Computed values

NaCl-type LaS
functional: PBEsol+D3(BJ)
average DOS within approximately ±0.2 eV of the Fermi level: 0.526 states/eV per atom
Fermi velocity averaged over the Fermi surface: 7.436 10⁵ m/s

MnP-type PtGe (001) (Pnma), 9.3 Å thick film
functional: DFT-PBE
average DOS within approximately ±0.2 eV of the Fermi level: 0.460 states/eV per atom